Computed values

the Mo adatom on Mo/Si-terminated A15 Mo3Si(211), ideal cut, lowest-energy termination | DFT (r2SCAN) (remark: not checked against measurements; this ideal face wouldn't be stable in equilibrium) | jump attempt frequency along [011̄] in Vineyard's harmonic transition state theory 5.0 THz | magnitude of the imaginary frequency at the saddle point, along [011̄] 1.3 THz
the Zr vacancy on Si/Zr-terminated CrB-type ZrSi(111), ideal cut, lowest-energy termination | DFT (r2SCAN) (remark: not checked against measurements; the path runs obliquely to this direction) | attempt frequency ν0 (Vineyard) across [11̄0] 9.6 THz | TS imaginary frequency, magnitude, across [11̄0] 2.5 THz
Zr vacancy on Si-terminated C49 ZrSi2(130), bulk-truncated surface, most stable termination | DFT (r2SCAN) (remark: not checked against measurements; its lowest form is Si vacancy plus Zr vacancy plus Si adatom; a lower path may exist; a lower form of the defect may exist; this ideal face wouldn't be stable in equilibrium) | jump attempt frequency along [001] in Vineyard's harmonic transition state theory 98 THz | magnitude of the imaginary frequency at the saddle point, along [001] 1.2 THz
the Si vacancy on Si-terminated C40 TaSi2(10-11), top atoms shifted to the lowest form found in the cut's own cell | DFT (r2SCAN) (remark: not checked against measurements; its lowest form is 2 × Si vacancy plus Si adatom; a lower path may exist) | jump attempt frequency along [010] in Vineyard's harmonic transition state theory 71 THz | magnitude of the imaginary frequency at the saddle point, along [010] 4.8 THz
Os adatom on OsAl(100) (CsCl-type, Al-terminated), bulk-truncated surface, most stable termination | DFT (r2SCAN) (remark: not checked against measurements; uses lower magnetic states in which it wasn't relaxed) | Vineyard prefactor 180 THz | magnitude of the imaginary frequency at the saddle point 2.5 THz
Si vacancy on Ni/Si-terminated δ-Ni2Si(001), bulk-truncated surface, most stable termination | DFT (r2SCAN) (remark: not checked against measurements; its lowest form is Si vacancy plus Ni vacancy plus Ni adatom; a lower form of the defect may exist; may not be converged with the cell's size; this ideal face wouldn't be stable in equilibrium) | jump attempt frequency along [010] in Vineyard's harmonic transition state theory 120 THz | magnitude of the imaginary frequency at the saddle point, along [010] 2.0 THz
vacant Rh site on the (100) surface of B20-phase RhSi with mixed Rh/Si termination, bulk-truncated surface, most stable termination | DFT (r2SCAN) (remark: not checked against measurements) | Vineyard attempt frequency (along the faster of two perpendicular surface axes) 31 THz | magnitude of the saddle's imaginary frequency (along the faster of two perpendicular surface axes) 3.3 THz